Relaxed structures from a DFT study of Ag on Ga's site in GaAl7N8 (Cm)

They can include metastable forms and reference structures, such as a clean host or a free molecule. Learned potentials proposed many of the starting structures, and made any amorphous part.

A periodic cell (AgAl28Ga3N32, charge -1, net moment 1 μB), relaxed in DD-RSH-CAM with forces of up to 0.13 eV/Å left:
64
Lattice="-5.0094 -6.2314 -5.3961 5.0094 -6.2314 5.3961 -5.0098 -6.2314 5.3975" pbc="T T T"
Al -4.996 -7.81 -2.677
Al -7.518 -9.354 -1.8
N -4.376 -9.371 -1.808
Al -2.486 -9.343 -1.8
N -4.415 -6.23 -1.79
Al -2.514 -6.23 -1.803
Al -2.485 -3.116 -1.801
N -6.928 -12.461 0.002
Al -5.007 -12.461 0.004
Ga -5.013 -9.363 -0.001
N -6.955 -9.346 -0.005
N -1.903 -9.339 0.001
Al 0.012 -9.334 0.015
Al -4.995 -6.229 0.011
N -1.965 -6.23 0.001
Ga -0.009 -6.229 -0.008
N -1.903 -3.121 0
Al 0.012 -3.126 0.015
Al -7.524 -10.892 0.923
N -4.399 -10.938 0.937
Al -2.501 -10.872 0.926
N -4.395 -7.783 0.889
Al -2.506 -7.791 0.908
N 0.618 -7.786 0.907
Al -2.506 -4.668 0.908
N 0.619 -4.673 0.908
N 0.673 -10.671 1.046
N 0.672 -1.788 1.046
N -6.889 -14.011 2.718
Al -4.999 -14.017 2.712
N -1.898 -14.025 2.717
N -6.889 -10.912 2.718
Al -4.999 -10.905 2.712
N -1.898 -10.896 2.717
Al 0.014 -10.881 2.719
Al -4.998 -7.787 2.676
N -1.877 -7.802 2.694
Al 0.015 -7.794 2.688
N -1.877 -4.657 2.694
Al 0.015 -4.665 2.688
N -4.316 -6.229 3.306
N -4.411 -15.575 3.597
N -4.373 -12.461 3.559
Al -2.476 -12.461 3.603
N -4.41 -9.347 3.597
Al -2.508 -9.336 3.597
N 0.633 -9.319 3.588
Al -2.49 -6.229 3.568
N 0.586 -6.23 3.587
Al 2.492 -6.23 3.557
N -1.895 -12.461 5.404
N -1.946 -9.344 5.392
Ga -0.004 -9.329 5.395
N 2.856 -6.23 5.395
Al -2.503 -14.021 6.293
Al -2.502 -10.901 6.293
N 0.615 -10.908 6.285
Al -2.515 -7.798 6.319
N 0.61 -7.752 6.333
Al 2.507 -7.819 6.322
N -1.9 -14.023 8.087
N -1.9 -10.899 8.088
Al 0.012 -10.903 8.072
Ag -0.003 -12.462 10.775

A periodic cell (AgAl28Ga3N32, charge +2), relaxed in DD-RSH-CAM:
64
Lattice="-5.0094 -6.2314 -5.3961 5.0094 -6.2314 5.3961 -5.0098 -6.2314 5.3975" pbc="T T T"
Al -5.027 -7.784 -2.59
Al -7.517 -9.362 -1.794
N -4.373 -9.354 -1.828
Al -2.48 -9.345 -1.803
N -4.402 -6.23 -1.768
Al -2.494 -6.231 -1.788
Al -2.479 -3.116 -1.803
N -6.954 -9.363 0.005
Ga -4.995 -9.364 -0.002
N -1.893 -9.351 0.002
Al -4.993 -6.231 0.026
N -1.944 -6.231 0.007
Ga -0.005 -6.23 -0.003
N -1.893 -3.111 0.003
N -4.373 -10.952 0.927
Al -7.436 -10.897 0.947
Al -2.487 -10.853 0.942
N -4.383 -7.781 0.893
Al -2.493 -7.786 0.903
N 0.628 -7.83 0.925
Al -2.493 -4.675 0.903
N 0.627 -4.63 0.925
N 0.656 -10.788 1.062
N 0.656 -1.672 1.059
Al -5.029 -7.838 2.637
N -6.875 -14.013 2.722
Al -4.977 -14.005 2.72
N -1.898 -14.026 2.722
N -6.875 -10.911 2.722
Al -4.977 -10.919 2.72
N -1.898 -10.898 2.722
N -1.885 -7.795 2.697
Al 0.016 -7.801 2.701
N -1.886 -4.667 2.698
Al 0.016 -4.66 2.7
Al -0.018 -10.907 2.808
N -4.388 -6.232 3.339
Al 2.507 -6.231 3.505
N -4.411 -15.59 3.598
N -4.37 -12.462 3.579
Al -2.487 -12.462 3.616
N -4.41 -9.335 3.597
Al -2.506 -9.331 3.603
N 0.638 -9.339 3.57
Al -2.45 -6.231 3.55
N 0.607 -6.23 3.591
Ag -4.86 -6.227 5.318
Al -5.027 -15.547 5.369
N -1.891 -12.462 5.409
Al -5.027 -9.377 5.367
N -1.945 -9.33 5.402
Ga 0.014 -9.329 5.394
N -1.947 -6.23 5.391
Al 0.019 -6.231 5.39
N 3.04 -6.23 5.355
Al -2.49 -14.025 6.287
Al -2.49 -10.899 6.287
N 0.626 -10.912 6.29
Al -2.425 -7.795 6.342
Al 2.523 -7.839 6.338
N 0.637 -7.741 6.324
Al -0.02 -10.856 8.034
N -1.901 -14.031 8.078
N -1.901 -10.893 8.079

A periodic cell (AgAl28Ga3N32, charge +2, net moment 2 μB), relaxed in DD-RSH-CAM:
64
Lattice="-5.0094 -6.2314 -5.3961 5.0094 -6.2314 5.3961 -5.0098 -6.2314 5.3975" pbc="T T T"
Al -5.027 -7.804 -2.607
Al -7.511 -9.357 -1.794
N -4.367 -9.36 -1.825
Al -2.481 -9.342 -1.801
N -4.407 -6.231 -1.8
Al -2.495 -6.23 -1.797
Al -2.482 -3.119 -1.801
N -6.975 -12.462 0.006
Al -4.995 -12.462 0.004
N -2.039 -12.462 0.002
Ga -4.993 -9.355 -0.005
N -6.94 -9.347 -0.001
N -1.899 -9.343 0.002
Al -4.991 -6.231 0.013
N -1.947 -6.231 0
Ga 0 -6.231 0
N -1.899 -3.118 0.001
Al -7.437 -10.876 0.932
N -4.388 -10.944 0.927
Al -2.505 -10.841 0.947
N -4.379 -7.769 0.904
Al -2.49 -7.781 0.905
N 0.634 -7.807 0.922
Al -2.49 -4.68 0.904
N 0.634 -4.654 0.922
N 0.669 -10.673 1.043
N 0.669 -1.788 1.043
Al -5.026 -7.853 2.646
N -6.883 -14.015 2.713
Al -4.986 -14.002 2.717
N -1.896 -14.025 2.716
N -6.883 -10.908 2.713
Al -4.986 -10.922 2.717
N -1.895 -10.899 2.716
N -1.875 -7.799 2.698
Al 0.023 -7.798 2.693
N -1.875 -4.662 2.697
Al 0.023 -4.663 2.694
Al -0.017 -10.889 2.789
N -4.324 -6.231 3.322
Al 2.491 -6.231 3.52
N -4.408 -15.578 3.596
N -4.371 -12.462 3.571
Al -2.486 -12.462 3.612
N -4.409 -9.346 3.596
Al -2.502 -9.336 3.602
N 0.641 -9.332 3.571
Al -2.405 -6.231 3.558
N 0.597 -6.23 3.603
Al -5.026 -15.505 5.369
N -1.883 -12.462 5.403
Al -5.026 -9.419 5.369
N -1.931 -9.346 5.395
Ga 0.017 -9.337 5.391
Ag -4.916 -6.231 5.397
Al -2.486 -14.015 6.289
Al -2.486 -10.909 6.289
N 0.63 -10.924 6.3
Al 2.504 -7.852 6.343
Al -2.428 -7.817 6.328
N 0.621 -7.748 6.324
Al -0.017 -10.839 8.043
N -1.894 -14.023 8.094
N -1.894 -10.901 8.094

A periodic cell (AgAl28Ga3N32, charge +4), relaxed in DD-RSH-CAM with forces of up to 0.80 eV/Å left:
64
Lattice="-5.0094 -6.2314 -5.3961 5.0094 -6.2314 5.3961 -5.0098 -6.2314 5.3975" pbc="T T T"
Al -5.006 -7.791 -2.661
Al -7.514 -9.36 -1.773
N -4.386 -9.334 -1.81
Al -2.544 -9.314 -1.79
Al -2.522 -6.232 -1.753
N -4.43 -6.248 -1.715
Al -2.498 -3.14 -1.745
Al -0.182 -9.045 -0.169
Ga -5.012 -9.252 -0.051
N -2.507 -12.405 0.018
N -6.976 -9.362 0.028
N -1.971 -9.33 0.045
N -1.968 -6.222 0.047
Ga -0.034 -6.173 0.043
N -1.907 -3.096 0.037
N -6.709 -12.525 0.068
Al -4.675 -12.508 0.076
Al -0.004 -3.033 0.065
Ag -0.396 -12.273 0.636
N 0.604 -7.84 0.901
Al -2.491 -4.658 0.945
N 0.609 -4.607 0.902
Al -6.752 -10.941 0.953
N -4.612 -10.84 1.027
Al -2.681 -10.819 0.967
N -4.411 -7.75 0.959
Al -2.531 -7.733 0.974
N 0.692 -1.609 1.025
Al -5.156 -8.038 2.585
Al 0.026 -7.897 2.643
Al 0.031 -4.566 2.641
N -1.9 -14.034 2.74
Al -5.028 -13.938 2.719
N -1.953 -10.896 2.724
N -1.867 -7.81 2.725
N -1.862 -4.644 2.726
N -6.896 -14.008 2.768
N -6.888 -10.913 2.785
Al -4.989 -10.906 2.884
Al -0.151 -10.941 3.083
N -4.345 -6.404 3.464
N 0.412 -6.243 3.527
N -4.437 -15.553 3.608
N -4.378 -12.465 3.627
Al -2.509 -12.509 3.639
N 0.628 -9.382 3.562
Al -1.641 -6.227 3.646
Al 2.382 -6.219 3.57
N -4.423 -9.306 3.66
Al -2.535 -9.292 3.651
N -4.051 -5.758 4.304
N -1.916 -12.469 5.432
N -1.944 -9.349 5.417
Ga -0.024 -9.317 5.403
Al -0.025 -12.468 5.48
Al -2.529 -14.033 6.293
Al -2.544 -10.902 6.271
N 0.609 -10.932 6.341
Al -2.468 -7.768 6.346
N 0.603 -7.852 6.401
Al 2.465 -7.83 6.359
Al -0.194 -10.544 7.901
N -1.962 -14.012 8.124
N -1.961 -10.901 8.111

A periodic cell (AgAl28Ga3N32, charge -4), relaxed in DD-RSH-CAM:
64
Lattice="-5.0094 -6.2314 -5.3961 5.0094 -6.2314 5.3961 -5.0098 -6.2314 5.3975" pbc="T T T"
Al -4.997 -7.799 -2.679
Al -7.525 -9.36 -1.791
N -4.374 -9.347 -1.79
Al -2.5 -9.34 -1.772
N -4.438 -6.231 -1.761
Al -2.539 -6.231 -1.756
Al -2.499 -3.122 -1.771
N -6.809 -12.462 0.027
Al -4.704 -12.462 0.031
N -6.986 -9.353 -0.013
Al -0.013 -9.415 0.03
Ga -5.058 -9.339 0.009
N -1.938 -9.329 0.045
N -1.987 -6.231 0.041
Ga -0.034 -6.231 0.014
N -1.938 -3.133 0.045
Al -0.013 -3.047 0.03
N -2.687 -12.462 0.097
Al -7.494 -10.928 0.92
Al -2.581 -10.872 0.947
N -4.472 -7.792 0.898
N 0.599 -7.817 0.873
N 0.599 -4.645 0.873
N -4.482 -10.833 1.016
Al -2.586 -7.746 1.009
Al -2.587 -4.716 1.009
N 0.705 -10.733 1.06
N 0.705 -1.729 1.06
N -1.908 -14.02 2.73
N -1.908 -10.905 2.73
Al 0.012 -10.894 2.718
N -1.774 -7.886 2.704
Al 0.082 -7.813 2.68
N -1.774 -4.575 2.704
Al 0.082 -4.649 2.68
Al -5.037 -14.05 2.753
N -6.913 -13.998 2.765
N -6.913 -10.927 2.765
Al -5.037 -10.874 2.754
Al -5.018 -7.664 2.815
N -3.88 -6.231 2.886
N 0.566 -6.231 3.515
N -4.417 -15.597 3.626
N -4.398 -12.462 3.569
Al -2.501 -12.462 3.603
N -4.417 -9.327 3.626
Al -2.516 -9.333 3.605
N 0.635 -9.346 3.606
Al -2.248 -6.231 3.561
Al 2.698 -6.231 3.681
N -1.931 -12.462 5.404
Al -0.015 -12.462 5.446
Ga -0.048 -9.354 5.405
N -1.976 -9.34 5.383
Al -2.532 -14.042 6.29
Al -2.532 -10.883 6.29
N 0.538 -10.901 6.294
Al -2.485 -7.765 6.317
Al 2.428 -7.821 6.344
N 0.527 -7.861 6.411
N -1.959 -14.075 8.053
N -1.96 -10.849 8.053
Al -0.009 -11.029 8.212
Ag -0.062 -12.462 10.577

A periodic cell (AgAl28Ga3N32, charge +1, net moment 3 μB), relaxed in DD-RSH-CAM:
64
Lattice="-5.0094 -6.2314 -5.3961 5.0094 -6.2314 5.3961 -5.0098 -6.2314 5.3975" pbc="T T T"
Al -5.022 -7.799 -2.641
Al -7.518 -9.351 -1.802
N -4.376 -9.356 -1.831
Al -2.487 -9.345 -1.804
N -4.416 -6.23 -1.802
Al -2.507 -6.23 -1.802
Al -2.487 -3.114 -1.804
N -6.921 -12.461 0.003
Al -4.988 -12.461 0
N -6.951 -9.339 -0.008
Ga -5.006 -9.347 -0.009
N -1.905 -9.344 0.001
Al -5 -6.23 0.006
N -1.954 -6.23 -0.002
N -1.905 -3.115 0.001
Al -7.445 -10.89 0.916
N -4.412 -10.928 0.929
Al -2.529 -10.862 0.927
N -4.39 -7.762 0.905
Al -2.499 -7.784 0.903
N 0.622 -7.808 0.915
Al -2.499 -4.676 0.903
N 0.621 -4.652 0.916
N 0.683 -10.701 1.017
N 0.683 -1.759 1.017
N -6.895 -14.015 2.713
Al -5.001 -14.008 2.711
N -1.901 -14.024 2.704
N -6.894 -10.908 2.713
Al -5 -10.914 2.711
N -1.9 -10.898 2.703
Al -5.022 -7.831 2.661
N -1.883 -7.802 2.693
Al 0.011 -7.798 2.69
N -1.883 -4.658 2.693
Al 0.011 -4.662 2.69
Al -0.013 -10.892 2.755
N -4.308 -6.23 3.354
Al 2.469 -6.23 3.543
N -4.415 -15.576 3.593
N -4.378 -12.461 3.562
Al -2.488 -12.461 3.599
N -4.415 -9.346 3.593
Al -2.508 -9.34 3.595
N 0.633 -9.335 3.565
Al -2.413 -6.23 3.573
N 0.575 -6.23 3.582
Al -5.023 -15.527 5.374
Ga -5.015 -12.461 5.39
N -1.895 -12.461 5.397
Al -5.023 -9.395 5.374
N -1.941 -9.351 5.389
Ga 0.004 -9.344 5.387
Ag -5.002 -6.23 5.391
N 2.867 -6.23 5.394
Al -2.497 -14.015 6.29
Al -2.498 -10.907 6.29
N 0.619 -10.929 6.302
Al -2.436 -7.801 6.312
N 0.597 -7.763 6.325
Al 2.48 -7.829 6.324
N -1.899 -14.016 8.092
N -1.899 -10.906 8.091
Al -0.013 -10.859 8.058

A periodic cell (AgAl28Ga3N32, charge +3, net moment 1 μB), relaxed in DD-RSH-CAM with forces of up to 0.18 eV/Å left:
64
Lattice="-5.0094 -6.2314 -5.3961 5.0094 -6.2314 5.3961 -5.0098 -6.2314 5.3975" pbc="T T T"
Al -5.015 -7.776 -2.675
Al -7.523 -9.358 -1.777
N -4.39 -9.323 -1.813
Al -2.543 -9.3 -1.772
N -4.441 -6.234 -1.719
Al -2.536 -6.233 -1.749
Al -2.512 -3.144 -1.739
Al -0.142 -9.239 -0.061
N -2.419 -12.415 0.025
N -6.975 -9.359 0.025
Ga -5.005 -9.272 -0.045
N -1.996 -9.316 0.046
Ga -0.046 -6.211 0.042
N -1.916 -3.1 0.038
N -6.711 -12.529 0.077
Al -4.693 -12.507 0.096
N -1.984 -6.218 0.05
Al -0.014 -3.037 0.06
Ag -0.16 -12.047 0.631
N 0.589 -7.861 0.897
Al -2.501 -4.654 0.947
N 0.596 -4.622 0.898
Al -6.838 -10.944 0.951
N -4.584 -10.852 1.024
Al -2.635 -10.841 0.967
N -4.426 -7.749 0.967
Al -2.533 -7.742 0.973
N 0.652 -1.605 1.008
Al -5.189 -8.058 2.581
Al 0.034 -7.899 2.645
Al 0.042 -4.562 2.643
Al -5.03 -13.952 2.743
N -1.861 -7.805 2.729
N -1.851 -4.641 2.722
N -6.906 -14.003 2.76
N -1.906 -14.027 2.753
N -6.891 -10.914 2.785
N -1.972 -10.886 2.751
Al -4.985 -10.915 2.869
Al -0.121 -10.926 2.959
N -4.454 -6.441 3.473
N 0.419 -6.241 3.543
N -4.448 -15.557 3.63
N -4.385 -12.468 3.629
Al -2.51 -12.491 3.644
N 0.621 -9.378 3.579
Al 2.402 -6.217 3.592
N -4.433 -9.313 3.653
Al -2.536 -9.297 3.653
Al -1.634 -6.224 3.652
N -3.942 -5.73 4.133
N -1.926 -12.472 5.441
N -1.955 -9.347 5.429
Ga -0.027 -9.313 5.402
Al -0.034 -12.462 5.468
Al -2.549 -14.035 6.293
Al -2.556 -10.905 6.274
N 0.596 -10.929 6.347
Al -2.503 -7.771 6.347
N 0.621 -7.846 6.413
Al 2.499 -7.807 6.36
Al -0.202 -10.526 7.905
N -1.99 -14.024 8.121
N -1.968 -10.892 8.114

A periodic cell (AgAl28Ga3N32, net moment 2 μB), relaxed in HSE06 with forces of up to 0.19 eV/Å left:
64
Lattice="-5.0094 -6.2314 -5.3961 5.0094 -6.2314 5.3961 -5.0098 -6.2314 5.3975" pbc="T T T"
Al -5.018 -7.802 -2.645
Al -7.524 -9.359 -1.797
N -4.379 -9.363 -1.815
Al -2.487 -9.35 -1.8
N -4.418 -6.232 -1.789
Al -2.515 -6.232 -1.797
Al -2.485 -3.111 -1.796
Al -4.994 -12.46 0
N -2.118 -12.462 0.005
N -6.962 -9.351 0
Ga -5.016 -9.366 -0.004
N -1.899 -9.352 0.003
Al -4.996 -6.231 0.012
N -1.956 -6.234 0.002
Ga -0.009 -6.232 -0.004
N -1.901 -3.114 0.007
Al -0.001 -3.133 -0.002
Al -7.472 -10.907 0.919
N -4.405 -10.933 0.937
Al -2.513 -10.877 0.929
N -4.392 -7.787 0.884
Al -2.502 -7.794 0.907
N 0.622 -7.809 0.912
Al -2.504 -4.672 0.905
N 0.62 -4.658 0.912
N 0.664 -10.745 1.026
N 0.66 -1.734 1.049
N -6.893 -14.013 2.721
Al -5 -14.02 2.712
N -1.907 -14.029 2.72
N -6.899 -10.909 2.72
Al -5.003 -10.91 2.714
N -1.903 -10.898 2.714
Al -5.004 -7.789 2.661
N -1.881 -7.803 2.694
Al 0.009 -7.796 2.688
N -1.875 -4.655 2.692
Al 0.014 -4.665 2.693
Al -0.009 -10.896 2.755
N -4.318 -6.216 3.316
N -4.417 -15.585 3.593
N -4.383 -12.464 3.566
Al -2.489 -12.462 3.604
N -4.42 -9.339 3.594
Al -2.515 -9.335 3.596
N 0.631 -9.326 3.572
Al -2.476 -6.226 3.558
N 0.589 -6.233 3.584
Al 2.494 -6.23 3.555
Ag -4.963 -6.274 5.332
Al -5.014 -15.559 5.383
N -1.895 -12.46 5.401
N -1.951 -9.341 5.391
Ga -0.005 -9.333 5.387
N -1.914 -6.237 5.392
Al -2.496 -14.018 6.292
Al -2.498 -10.903 6.291
N 0.615 -10.907 6.275
Al -2.478 -7.796 6.324
N 0.604 -7.757 6.327
Al 2.499 -7.816 6.326
N -1.899 -14.022 8.087
N -1.902 -10.901 8.084
Al 0.004 -10.894 8.052

A periodic cell (AgAl28Ga3N32, net moment 2 μB), relaxed in DD-RSH-CAM with forces of up to 0.10 eV/Å left:
64
Lattice="-5.0094 -6.2314 -5.3961 5.0094 -6.2314 5.3961 -5.0098 -6.2314 5.3975" pbc="T T T"
Al -5.017 -7.802 -2.644
Al -7.522 -9.358 -1.799
N -4.377 -9.364 -1.82
Al -2.487 -9.353 -1.8
N -4.416 -6.231 -1.789
Al -2.512 -6.233 -1.796
Al -2.484 -3.111 -1.801
N -2.14 -12.463 0.014
N -6.964 -9.352 -0.001
Ga -5.014 -9.361 -0.006
N -1.903 -9.352 0.005
Al -4.994 -6.232 0.013
N -1.956 -6.232 0.004
Ga -0.006 -6.232 0
N -1.902 -3.11 0.004
Al -0.004 -3.134 -0.003
Al -7.469 -10.906 0.92
N -4.412 -10.935 0.937
Al -2.522 -10.875 0.935
N -4.395 -7.786 0.883
Al -2.507 -7.792 0.905
N 0.621 -7.815 0.912
Al -2.504 -4.669 0.904
N 0.621 -4.654 0.913
N 0.668 -10.727 1.036
N 0.662 -1.738 1.048
N -6.896 -14.016 2.719
Al -5.002 -14.016 2.712
N -1.905 -14.028 2.72
N -6.895 -10.912 2.719
Al -5 -10.908 2.717
N -1.905 -10.898 2.718
Al -4.997 -7.786 2.661
N -1.876 -7.808 2.689
Al 0.013 -7.799 2.691
N -1.875 -4.654 2.691
Al 0.013 -4.665 2.692
Al -0.012 -10.898 2.755
N -4.306 -6.222 3.301
N -4.416 -15.583 3.591
N -4.383 -12.464 3.568
Al -2.49 -12.463 3.605
N -4.418 -9.338 3.598
Al -2.514 -9.334 3.598
N 0.634 -9.334 3.567
Al -2.478 -6.231 3.551
N 0.589 -6.232 3.583
Al 2.492 -6.23 3.557
Ag -4.967 -6.255 5.335
Al -5.018 -15.557 5.379
N -1.896 -12.463 5.402
N -1.953 -9.344 5.393
Ga -0.004 -9.331 5.383
N -1.912 -6.233 5.391
Al 0.017 -6.234 5.396
Al -2.497 -14.021 6.295
Al -2.498 -10.905 6.295
N 0.615 -10.905 6.271
Al -2.474 -7.794 6.319
N 0.599 -7.761 6.33
Al 2.49 -7.819 6.331
N -1.896 -14.019 8.09
N -1.896 -10.904 8.087
Al 0.012 -10.902 8.052
